SbTe2I (Pmma), V_{Sb}^0, 32-atom supercell, referenced to the pure elements / PET-OMat-S (machine-learned potential) / formation energy E_f 0.85 eV
Sn2Li5 (R-3m) / r²SCAN / lattice parameter along the a axis 4.700 angstrom / unit cell dimension c 19.62 angstrom [observed: a = 4.74, c = 19.85 Å]
VHf3Si4Ge4 (C222) / GGA-PBEsol / mean nearest-neighbour (NN) distance of hafnium for a coordination number of 10 2.794 angstrom
HfZrO4 (I41/a) / r²SCAN (remark: doubtful: it includes the strain energy of another functional's geometry) / ΔH_mix relative to HfO2 (P42/nmc) and ZrO2 (P42/nmc) 1.040 meV/atom
ZnHg4Te5 (R3m) / GGA-PBEsol / atomic volume 33.3 Å³ per atom
AuCuSnBi (P3m1) / GGA-PBE (remark: without LO-TO splitting) / highest optical phonon frequency at Γ 185 cm⁻¹
W3MoSi8 (Cmmm), (010) surface, 3.9 Å film / GGA-PBE / surface energy γ 2.36 J m-2
MoW (Cmmm), (100) facet, 6.3 Å thick film / GGA-PBEsol / density of states N(E) averaged over approximately E_F ± 0.2 eV 1.247 states/eV per atom
Sn2TiS6 (C2/m) / PBE+D3(BJ) / lattice parameter along the a axis 12.93 angstrom / b lattice parameter 3.571 angstrom / unit cell dimension c 8.539 angstrom / calculated density 4.147 g/cm³ / avg. NN distance r_NN 2.501 angstrom / angle β between the conventional lattice vectors a and c 104.0 deg
Sn3Ge7 (Cm), neutral Ge vacancy (site 2 of 7), 30-atom cell / GGA-PBEsol / density of states N(E) averaged over approximately E_F ± 0.4 eV 0.250 states/eV per atom
MoSiC2 (P63mc), (11-20) facet, 7.7 Å thick film / GGA-PBEsol / workfunction 4.68 eV
Al2PbGeI2, In substituting for Ge in a sheet, 1 in 4 / GGA-PBE / calculated E_LUMO − E_HOMO 0.000 eV